Simulation summary

DFT (r2SCAN) run on face-centered cubic iridium, (311) surface, 6.9 Å film finished: density of states within about 0.2 eV of the Fermi energy = 1.213 states/eV per atom
r2SCAN+SOC run on hexagonal Ti2NAs (No. 194) finished: density of states within about 0.4 eV of the Fermi energy = 0.355 states/eV per atom
rev-vdW-DF2 run on orthorhombic MgTeMoO6 (No. 18) finished: lowest photon energy hν with α ≥ 10 μm⁻¹ = 3.140 eV, 589 nm reflectivity = 18.13 %, real part of the complex refractive index at 589 nm = 2.483, imaginary part of the refractive index at 589 nm = 0.000, real part of the complex refractive index at 193 nm = 2.453, imaginary part of the refractive index at 193 nm = 1.469
DFT (r2SCAN) run on orthorhombic Mg3MoN3 (No. 63) finished: cell parameter a = 8.386 Å, cell length b = 8.705 Å, c = 4.434 Å
hybrid DFT (HSE06) run on rhombohedral chromic chloride (No. 148), 2D sheet, 1 layer finished: ionization energy = 8.5 eV
DFT (PBEsol) run on AgInTe2 (Pna21), Zn substituting for In, 1 in 8 finished: energy of substitution = 0.3 eV
DFT (PBEsol) run on monoclinic SnSi6CGe6 (No. 8) finished: density of states within about 0.4 eV of the Fermi energy = 0.096 states/eV per atom
r2SCAN+SOC run on lapieite (CuNiSbS3), (010) surface, 11.1 Å film finished: computed band gap = 0.2 eV
DFT (r2SCAN) run on stishovite (silicon(IV) oxide) (No. 136), Na(Si) center, 6.25% Na (remark: doubtful: the moment doesn't fit the electron count, so bands are partly filled on this k-mesh) finished: cell spin magnetic moment = 2.31 Bohr magnetons, highest spin magnetic moment among all atomic sites = 0.276 Bohr magnetons
DFT (r2SCAN) run on orthorhombic TaNb2Mo2Si10 (No. 69) finished: cell parameter a = 4.597 Å, cell length b = 8.020 Å, c = 22.94 Å
DFT (r2SCAN) run on Ti2MoRu (P4/mmm), neutral C interstitial, 32-atom cell finished: greatest distance moved by any host atom = 0.373 Å
TM run on tetragonal Sc5PSe4 (No. 87), I(Se) center, 1 in 12 finished: density of states within about 0.4 eV of the Fermi energy = 0.506 states/eV per atom